Computed values

Q: What does DD-PBE0 on HSE06 geometries give for an Ir-for-Ti substitution (Ir_Ti) in rutile O2Ti [P42/mnm, tetragonal] (charge +2, spin 3/2, about D2h symmetry, nucleus: Ti with 6 O at 1.93 to 2.06 Å, 3.63 Å from the atom with the most spin, mean of 4 alike) (remark: hardly checked against measurements for such a metal)?
A: The isotropic HFCC of titanium-47 is -0.70 MHz and the dipolar hyperfine constant T for ⁴⁷Ti (A∥ = a_iso + 2T) is -0.16 MHz.